Formula & Case & Theory & Remark & Result \\
\hline
amorphous HfO2 with 6.7 OH per nm² & reaction O-[C3H9Si]* + Hf(NMe2)4 → O-Hf(NMe2)3* + [C3H9Si]NMe2 (Hf(NMe2)4 = tetrakis(dimethylamido)hafnium) at a full inhibitor layer of methoxytrimethylsilane (bound by SiMe3(OMe) + H* → SiC3H9* + CH4O; 2.5 per nm²), 1.19 nm² cell, gas at 10 Pa & transition-state theory on r²SCAN+rVV10 & not checked against measurements; an unconfirmed saddle; one patch of a glass that a learned potential made; other bonds change too; with estimated vibrations & common logarithm of the net per-site reaction rate in s⁻¹ at 150 °C, competition from other reactions ignored -20.1; common logarithm of the net per-site reaction rate in s⁻¹ at 250 °C, competition from other reactions ignored -17.8; common logarithm of the net per-site reaction rate in s⁻¹ at 350 °C, competition from other reactions ignored -16.2 \\
bare W(110) & reaction HfCl4 → HfCl3* + Cl* at a full inhibitor layer of trimethylamine (bound by NMe3 → C3H8N* + ½ H2; 3.4 per nm²), less one molecule per cell,, 1.48 nm² cell, gas at 10 Pa & transition-state theory on optB88-vdW//r²SCAN+rVV10 & not checked against measurements; the inhibitors move aside, over an unknown barrier; the product can fall back, so it assumes a further step that takes 1 s; with estimated vibrations & common logarithm of the net per-site reaction rate in s⁻¹ at 150 °C, competition from other reactions ignored 2.6; common logarithm of the net per-site reaction rate in s⁻¹ at 250 °C, competition from other reactions ignored -0.5; common logarithm of the net per-site reaction rate in s⁻¹ at 350 °C, competition from other reactions ignored -2.7 \\
amorphous SiO2 with 4.1 OH per nm² & reaction O-[C5H13O2Si]* + Hf(MeCp)2Me(OMe) → O-Hf(MeCp)2(OMe)* + [C5H13O2Si]Me (Hf(MeCp)2Me(OMe) = methoxo(methyl)bis(methylcyclopentadienyl)hafnium) at a full inhibitor layer of trimethoxy(propyl)silane (bound by Si(nPr)(OMe)3 + H* → SiC5H13O2* + CH4O; 2.8 per nm²), 1.45 nm² cell, gas at 10 Pa & transition-state theory on optB88-vdW//r²SCAN+rVV10 & not checked against measurements; from a constrained structure, not a true saddle; one patch of a glass that a learned potential made; the final products' energy is unknown; the slab has a lower form; with estimated vibrations & common logarithm of the net per-site reaction rate in s⁻¹ at 150 °C, competition from other reactions ignored -39.2; common logarithm of the net per-site reaction rate in s⁻¹ at 250 °C, competition from other reactions ignored -32.4; common logarithm of the net per-site reaction rate in s⁻¹ at 350 °C, competition from other reactions ignored -27.8 \\
amorphous TiO2 with 4.1 OH per nm² & reaction O-H* + Ru(EtCp)2 → O-Ru(EtCp)* + EtCpH (Ru(EtCp)2 = bis(ethylcyclopentadienyl)ruthenium) at a full inhibitor layer of bis(dimethylamino)dimethylsilane (bound by SiMe2(NMe2)2 + H* → SiC4H12N* + C2H7N; 2.0 per nm²), 1.46 nm² cell, gas at 10 Pa & transition-state theory on rev-vdW-DF2//r²SCAN+rVV10 & not checked against measurements; no saddle was found; one patch of a glass that a learned potential made; the products lie above the transition state; with estimated vibrations & common logarithm of the net per-site reaction rate in s⁻¹ at 150 °C, competition from other reactions ignored -19.2; common logarithm of the net per-site reaction rate in s⁻¹ at 250 °C, competition from other reactions ignored -14.9; common logarithm of the net per-site reaction rate in s⁻¹ at 350 °C, competition from other reactions ignored -12.2 \\
hydroxylated m-ZrO$_2$(-111), bridging OH coverage 4.5 nm⁻² & reaction [C4H12NSi]* + Ru(EtCp)2 → EtCp* + [C4H12NSi]Ru(EtCp)* (Ru(EtCp)2 = bis(ethylcyclopentadienyl)ruthenium) at a full inhibitor layer of bis(dimethylamino)dimethylsilane (bound by SiMe2(NMe2)2 + H* → SiC4H12N* + C2H7N; 2.3 per nm²), 10 Pa gas pressure, 1.33 nm² cell & transition-state theory on rev-vdW-DF2//r²SCAN+rVV10 & not checked against measurements; from a constrained structure, not a true saddle; the final products' energy is unknown; the reference layer relaxed to a lower form; with estimated vibrations & common logarithm of the net per-site reaction rate in s⁻¹ at 150 °C, competition from other reactions ignored -64.7; common logarithm of the net per-site reaction rate in s⁻¹ at 250 °C, competition from other reactions ignored -52.7; common logarithm of the net per-site reaction rate in s⁻¹ at 350 °C, competition from other reactions ignored -44.6 \\
a-Si$_3$N$_4$ with 4.3 F/nm² and 4.3 NH/nm² & reaction HfCp(NMe2)3 → Hf(C5H5)(NMe2)2* + NMe2* (opening one of the surface's Si-N bonds; HfCp(NMe2)3 = (cyclopentadienyl)tris(dimethylamido)hafnium), 10 Pa gas pressure, 1.16 nm² cell & transition-state theory on rev-vdW-DF2//r²SCAN+rVV10 & this method missed its lab check on sticking probabilities; a higher saddle may lie on the way; crowded by its periodic images; its edge-sharing tetrahedra may be unusually reactive; one patch of a glass that a learned potential made; the adsorbed molecule has a nearly broken bond; the product can fall back, so it assumes a further step that takes 1 s; the saddle covers only part of the step; the slab has a lower form; with estimated vibrations & common logarithm of the net per-site reaction rate in s⁻¹ at 150 °C, competition from other reactions ignored -8.8; common logarithm of the net per-site reaction rate in s⁻¹ at 250 °C, competition from other reactions ignored -10.7; common logarithm of the net per-site reaction rate in s⁻¹ at 350 °C, competition from other reactions ignored -12.1; common logarithm of the net per-site reaction rate in s⁻¹ at 450 °C, competition from other reactions ignored -13.0 \\
Cu$_2$O(100) model of the Cu native oxide, with 5.6 bridging OH sites per nm² & reaction OH* + aniline → NHPh* + H2O, 10 Pa gas pressure, 1.43 nm² cell & transition-state theory on rev-vdW-DF2//r²SCAN+rVV10 & this method missed its lab check on sticking probabilities & common logarithm of the net per-site reaction rate in s⁻¹ at 150 °C, competition from other reactions ignored 0.7; common logarithm of the net per-site reaction rate in s⁻¹ at 250 °C, competition from other reactions ignored 0.3; common logarithm of the net per-site reaction rate in s⁻¹ at 350 °C, competition from other reactions ignored 0.2; common logarithm of the net per-site reaction rate in s⁻¹ at 450 °C, competition from other reactions ignored 0.0 \\
clean Mo(110) surface & reaction [CHO2]* + Mo(CO)6 → [CHO2]Mo(CO)5* + CO at a full inhibitor layer of HCOOH (bound by HCOOH → CHO2* + ½ H2; 7.2 per nm²), less one molecule per cell,, 10 Pa gas pressure, 1.54 nm² cell & transition-state theory on optB88-vdW//r²SCAN+rVV10 & not checked against measurements; with estimated vibrations & common logarithm of the net per-site reaction rate in s⁻¹ at 150 °C, competition from other reactions ignored -11.7; common logarithm of the net per-site reaction rate in s⁻¹ at 250 °C, competition from other reactions ignored -9.9; common logarithm of the net per-site reaction rate in s⁻¹ at 350 °C, competition from other reactions ignored -8.6 \\
amorphous Al2O3 with 7.2 OH per nm² & reaction O-[C3H9Si]* + Ru(EtCp)2 → O-Ru(EtCp)* + [C3H9Si]EtCp (Ru(EtCp)2 = bis(ethylcyclopentadienyl)ruthenium) at a full inhibitor layer of (dimethylamino)trimethylsilane (bound by SiMe3(NMe2) + H* → SiC3H9* + C2H7N; 2.7 per nm²), less one molecule per cell,, 1.11 nm² cell, gas at 10 Pa & transition-state theory on ωB97M-V//r²SCAN+rVV10 & not checked against measurements; one patch of a glass that a learned potential made; the slab has a lower form; with estimated vibrations & common logarithm of the net per-site reaction rate in s⁻¹ at 150 °C, competition from other reactions ignored -41.1; common logarithm of the net per-site reaction rate in s⁻¹ at 250 °C, competition from other reactions ignored -32.6; common logarithm of the net per-site reaction rate in s⁻¹ at 350 °C, competition from other reactions ignored -26.8 \\
bare Ru(0001) & reaction [C5H6O2]H* + HfCl4 → [C5H6O2]HfCl3* + HCl at a full inhibitor layer of acetylacetone (enol) (bound by Hacac → C5H7O2* + ½ H2; 2.5 per nm²), 1.57 nm² cell, gas at 10 Pa & transition-state theory on optB88-vdW//r²SCAN+rVV10 & not checked against measurements; with estimated vibrations & common logarithm of the net per-site reaction rate in s⁻¹ at 150 °C, competition from other reactions ignored -2.3; common logarithm of the net per-site reaction rate in s⁻¹ at 250 °C, competition from other reactions ignored -1.3; common logarithm of the net per-site reaction rate in s⁻¹ at 350 °C, competition from other reactions ignored -1.1 \\
clean Cu(111) surface & reaction [C4H10N]* + HfCl4 → Cl* + [C4H10N]HfCl3 at a full inhibitor layer of butylamine (bound by BuNH2 → C4H10N* + ½ H2; 6.1 per nm²), 10 Pa gas pressure, 1.48 nm² cell & transition-state theory on optB88-vdW//r²SCAN+rVV10 & not checked against measurements; from a constrained structure, not a true saddle; the final products' energy is unknown; with estimated vibrations & common logarithm of the net per-site reaction rate in s⁻¹ at 150 °C, competition from other reactions ignored -30.6; common logarithm of the net per-site reaction rate in s⁻¹ at 250 °C, competition from other reactions ignored -24.7; common logarithm of the net per-site reaction rate in s⁻¹ at 350 °C, competition from other reactions ignored -20.7 \\
Si(100)-(2×1), with one OH and one H on each dimer, and every OH on the same side of the row & reaction O-H* + MoO2Cl2 → O-MoO2Cl* + HCl at a full inhibitor layer of (dimethylamino)trimethylsilane (bound by SiMe3(NMe2) + H* → SiC3H9* + C2H7N; 3.4 per nm²), less one molecule per cell,, 1.18 nm² cell, gas at 10 Pa & transition-state theory on HSE06-D3(BJ)//r²SCAN+rVV10 & not checked against measurements; an unconfirmed saddle; with estimated vibrations & common logarithm of the net per-site reaction rate in s⁻¹ at 250 °C, competition from other reactions ignored -0.5; common logarithm of the net per-site reaction rate in s⁻¹ at 400 °C, competition from other reactions ignored -0.6; common logarithm of the net per-site reaction rate in s⁻¹ at 550 °C, competition from other reactions ignored -0.7 \\
bare TiN(100) slab & reaction Mo(PhEt)2 → Mo(PhEt)* + PhEt* (Mo(PhEt)2 = bis(ethylbenzene)molybdenum) at a full inhibitor layer of acetic acid (bound by AcOH → C2H3O2* + ½ H2; 5.6 per nm²), 10 Pa gas pressure, 1.78 nm² cell & transition-state theory on r²SCAN+rVV10 & not checked against measurements; from a constrained structure, not a true saddle; its electronic state is in doubt; the final products' energy is unknown; with estimated vibrations & common logarithm of the net per-site reaction rate in s⁻¹ at 150 °C, competition from other reactions ignored -77.5; common logarithm of the net per-site reaction rate in s⁻¹ at 250 °C, competition from other reactions ignored -63.0; common logarithm of the net per-site reaction rate in s⁻¹ at 350 °C, competition from other reactions ignored -53.2 \\